When the reaction Ir(cod)(Cp)* → Ir(cod)* + (Cp)* on Ir(111) precovered with 7.4 O per nm² (1.61 nm² cell, cod: 1,5-cyclooctadiene) is calculated with r2SCAN+rVV10//rev-vdW-DF2 (remark: the same calculation in rev-vdW-DF2 missed its lab check on clean surfaces' barriers; DFT didn't follow the whole path; the clean surface's value is doubtful; it binds differently on the clean surface), the E<sub>TS</sub>(covered) − E<sub>TS</sub>(clean), both relative to the gas phase is 0.51 eV. We ran LAK ΔSCF on r2SCAN geometries on the O atom (of those within 4 Å) whose 1s level changes most at an O vacancy (charge +2) in a-InZnO (In:Zn = 5:1) (remark: not checked against measurements; a learned potential made the glass; without the cell's charged background, about 0.2 eV higher per unit of positive charge; some sites aren't minima in HSE06; some sites include a lasting rearrangement of the glass) and found that its avg. ΔBE(O 1s) (34 sites, vs. mean O BE of the defect-free film) is 0.35 eV, its lowest O 1s core-level shift among 34 sites, relative to the mean O 1s binding energy of the defect-free film is -0.76 eV, its O 1s BE shift vs. the defect-free film's O mean (highest of 34 sites) is 1.10 eV, its O 1s core-level shift (CLS) from the mean O 1s binding energy of the defect-free film, averaged over the 4 sites with 2 In and 1 Zn nearest neighbours is 0.04 eV, its mean O 1s binding energy of the 7 sites bound to 3 In minus that of all O atoms in the defect-free film is 0.19 eV and its O 1s core-level shift (CLS) from the mean O 1s binding energy of the defect-free film, averaged over the 8 sites with 3 In and 1 Zn nearest neighbours is 0.46 eV. We ran r2SCAN + transition-state theory on interstitial H in amorphous Sn-Zn oxide (Sn:Zn = 1:2) (154-atom sample no. 2) (remark: a learned potential made the glass; not checked against measurements) and found that its D(H⁺)/D(D⁺) at 100 °C is 2.0, its D(H⁺)/D(D⁺) at 200 °C is 1.9, its D(H⁺)/D(D⁺) at 300 °C is 1.7 and its D(H⁺)/D(D⁺) at 400 °C is 1.5. We ran PBE0-D3(BJ) on r2SCAN+rVV10 geometries on the reaction Si-O + H2 → Si-H + H-O of one molecule with one Si-O bond in amorphous SiOₓ with x = 1.75 (modelled as Si40O70) (at one 1.63 Å bond picked as typical, with the attacked Si bonded to 3 O and 1 Si, and the leaving O to 2 Si at an angle of 144° to the bond) (remark: the same calculation in r2SCAN+rVV10 missed its lab check on reaction energies; the glass is a bond-switching model) and found that its overall reaction energy from the free gas molecule and guest-free glass to the product (negative if downhill) is 1.52 eV. We ran DD-PBE0 on HSE06 geometries on W at the Ti position in tetragonal SrTiO<sub>3</sub> (No. 140) (charge +1, spin 1/2, about C1 symmetry, nucleus: W with 6 O at 1.88 to 1.97 Å, part of the defect and with the most spin) (remark: some of the distortion may be the host's own) and found that its integrated spin magnetization in the atom's Voronoi volume is 0.359 electrons. We ran a mean-field microkinetic model on r2SCAN+rVV10//rev-vdW-DF2 (worse than guessing on published processes) on Rh thermal ALD on Rh(111) with RhH(PF<sub>3</sub>)<sub>4</sub> as the precursor and O<sub>3</sub> as the co-reactant (doses: 10 Pa for 2 s then 100 Pa for 10 s, with 5 s purges) (remark: this model missed its lab check; the slab's lower magnetic state isn't used; unlimited, CVD-like growth from an endless supply of gas; not yet steady) and found that its net growth per cycle (GPC) of Rh at 100 °C is 7.4 atoms/nm². When lanthanum at the coincidence interface joining Cu(111) to bcc Ta(110) (solute on the most open Cu site, interfacial coverage 1 atom / 0.78 nm², surface cells matched 14:10, rotation 10.2°, Ta strained 3.1% and -2.7%) is calculated with DFT-r2SCAN (remark: not checked against measurements; an idealized interface, with no sites tried inside the Ta), the solute binding energy relative to a substitutional site in bulk Cu, negative if bound is -0.17 eV. When F out-diffusion at the Pd(111) surface (the most weakly bound atom of an adsorbed layer of 5.0 F atoms/nm² (3 per cell), with the others left on the surface, from its most stable site 2.15 to 4.3 Å deep to that on the surface) is calculated with rev-vdW-DF2 (remark: not checked against measurements; a host atom moved far off its site; the saddle leads to a state with a displaced host atom), the overall activation energy (no ZPE) is 0.67 eV, the ZPE-corrected barrier minus uncorrected barrier is -0.03 eV and the pre-exponential factor at 300 °C is 8.8e+12 s⁻¹. When a Mg–Ga defect pair (Mg<sub>In</sub>–Ga<sub>In</sub>) in c-In<sub>2</sub>O<sub>3</sub> (charge 0, spin 1/2, on the In site with 6 O at a mean 2.18 Å and the In site with 6 O at a mean 2.19 Å, about C1 symmetry, nucleus: In with 5 O at 2.11 to 2.20 Å, 2.57 Å from the atom with the most spin) is calculated with r2SCAN on HSE06 geometries (remark: a lower, rearranged state exists; the isotropic part lacks core polarization), the ¹¹⁵In isotropic hyperfine constant is -189 MHz and the b(¹¹⁵In) (A∥ = a + 2b) is 1.12 MHz. When interstitial O hopping along the (101) twin boundary in MnP-type NiSi is calculated with RPBE (remark: not checked against measurements; some host atoms leave their sites in the lowest form), the defect segregation energy with respect to bulk NiSi (negative = bound) is -1.71 eV. We ran DFT-HSE06 on Cl interstitial in amorphous In-Ga-Zn-O (In:Ga:Zn = 3:1:1) (where at net charge -1 it sits as a chloride ion forming a 2.47 Å Cl–Ga bond plus 2.68 Å and 2.92 Å Cl–In bonds, electron chemical potential at the CBM, referred to (1/2)Cl<sub>2</sub>) (remark: a learned potential made the glass; not checked against measurements; one site in one model) and found that its charged-state formation energy (q = -1) is 0.14 eV. We ran rev-vdW-DF2//r2SCAN+rVV10 on the reaction Y(SCH3)2* + CH3SH(g) → Y(SCH3)3* + H* (on O) at a top Y atom (originally bonded to 5 O) on clean bixbyite Y<sub>2</sub>O<sub>3</sub>(111) (1.94 nm^2 surface supercell) (remark: not checked against measurements; a state may be metastable) and found that its reaction energy of the ligand uptake step is -1.32 eV. We ran PBEsol on HSE06 geometries on a vacancy–Ga defect pair (V<sub>N</sub>–Ga<sub>Al</sub>) in wurtzite AlN (No. 186) (charge 0, spin 1/2, about C1 symmetry, nucleus: Ga with 3 N at 1.97 to 2.00 Å, part of the defect and with the most spin) (remark: the sign means little, as η is near 1) and found that its ⁶⁹Ga quadrupole coupling constant is 8.33 MHz. When V_O + N near the interface of a-HfO<sub>2</sub> on a-SiO<sub>2</sub> (in the amorphous HfO<sub>2</sub>, 1.2 Å away from interface 1) is calculated with DFT-r2SCAN (remark: one site in one model; a nearby site is lower; a lower state of another sort isn't counted; a lower structure may be missing; not checked against measurements), the binding energy E<sub>b</sub> referenced to an isolated N atom, positive for a bound state, for the Fermi level at the middle of the amorphous HfO<sub>2</sub> band gap is 5.49 eV. When [Hf(HPO<sub>4</sub>)(OH)(H<sub>2</sub>O)<sub>4</sub>]⁺(aq) (pentagonal bipyramidal, singlet, ligand bound by 2 phosphoryl O, protonated at phosphoryl O; ligand, in any protonation state: phosphate) is calculated with ωB97M-V/SMD//B3LYP-D4 with 12 explicit outer waters, the total IAO charge on the outer water molecules is 0.51 e. We ran transition-state theory with Eckart tunneling on CCSD(T)//ωB97X-D3(BJ) on the gas-phase reaction HfF<sub>4</sub> + PH<sub>3</sub> → Hf(PH<sub>2</sub>)F<sub>3</sub> + HF (remark: the same calculation in ωB97M-V missed its lab check on rates; its basis overbinds saddles with such heavy atoms, so the barrier is probably too low) and found that its log10 rate constant (cm3 molecule-1 s-1, 100 °C, high-P limit) is -33.2, its log10 rate constant (cm3 molecule-1 s-1, 200 °C, high-P limit) is -28.8, its log10 rate constant (cm3 molecule-1 s-1, 300 °C, high-P limit) is -26.0 and its log10 rate constant (cm3 molecule-1 s-1, 400 °C, high-P limit) is -24.0.